Calculated properties

Compound & Case & Functional & Remark & Result \\
\hline
*RhCl₃ → *RhCl₂ + *Cl on Rh(111) predosed with hydrogen to 11.9 atoms nm⁻² & cell cross-section 1.01 nm^2 & harmonic transition-state theory on rev-vdW-DF2 & this method missed its lab check on clean surfaces' barriers; may be too fast, as any rise to the separated fragments isn't counted & log10 k$_{fwd}$ (s⁻¹) at 200 °C 9.8; log10 k$_{fwd}$ (s⁻¹) at 300 °C 10.3; log10 k$_{fwd}$ (s⁻¹) at 400 °C 10.7; log10 of the reactive sticking coefficient at 300 °C, neglecting site blocking by the layer 0.0 \\
reaction Mo(CH2CHCH2)Cp(CO)2* → Mo(CH2CCH2)Cp(CO)2* + H* on Mo(321) precovered with 6.6 CO per nm² & 1.67 nm² cell & harmonic transition-state theory on rev-vdW-DF2 & this method missed its lab check on clean surfaces' barriers; an adsorbate's ring lies on the surface, and has nearly left its metal; the barrier may be far too high, as the path may not begin at the reactant's lowest pose; may be too fast, as any rise to the separated fragments isn't counted & log10 k$_{fwd}$ (s⁻¹) at 200 °C 5.1; log10 k$_{fwd}$ (s⁻¹) at 300 °C 6.5; log10 k$_{fwd}$ (s⁻¹) at 400 °C 7.5 \\
hfac ligand transfer from BH$_2$OC(CF$_3$)(CHC(CF$_3$)(O))* to the Ru(0001) surface to give BH$_2$* & hfac: hexafluoroacetylacetonate & harmonic transition-state theory on optB88-vdW//rev-vdW-DF2 & the same calculation in rev-vdW-DF2 missed its lab check on barriers; a lower, chelated state may have been missed & log10 k$_{fwd}$ (s⁻¹) at 200 °C 5.6; log10 k$_{fwd}$ (s⁻¹) at 300 °C 6.9; log10 k$_{fwd}$ (s⁻¹) at 400 °C 7.8 \\
the reaction Ir(acac)(CO)2* → Ir(CO)2* + acac* on Ir(111) precovered with 15.5 Zn per nm² & 1.61 nm² cell, acac: acetylacetonate & harmonic transition-state theory on RPBE//rev-vdW-DF2 & DFT didn't follow the whole path; may be too fast, as any rise to the separated fragments isn't counted; the reactant is unbound in this method, so this means little & log10 k$_{fwd}$ (s⁻¹) at 200 °C -3.8; log10 k$_{fwd}$ (s⁻¹) at 300 °C -0.9; log10 k$_{fwd}$ (s⁻¹) at 400 °C 1.1 \\